Calculated properties

According to HSE, MoAu5 (P2/m) (remark: doubtful: it includes the strain energy of another functional's geometry) has a formation energy of 0.25 eV/atom. At the r²SCAN level, VCrRbCl6 (P-31c, No. 163) shows a formation energy of -1.75 eV/atom. According to r2SCAN-L, NiTa3W2 (P4/mmm, No. 123) (remark: doubtful: it includes the strain energy of another functional's geometry) has a formation energy of 0.10 eV/atom. According to MACE-MPA-0 (machine-learned potential), Co2PtFe2Mn (P4mm, No. 99) has a formation energy of -0.10 eV/atom. At the LDA level, GaSn (P-6m2) shows a formation energy of 0.07 eV/atom. According to r²SCAN, Ge3SiC (Ima2, No. 46) has a formation energy of 0.55 eV/atom. According to LDA, MnCrGe (P63/mmc, No. 194) (remark: doubtful: it includes the strain energy of another functional's geometry) has a formation energy of 0.05 eV/atom. According to optPBE-vdW, Sn4Au2Pd (R-3m, No. 166) (remark: doubtful: it includes the strain energy of another functional's geometry) has a formation energy of -0.19 eV/atom.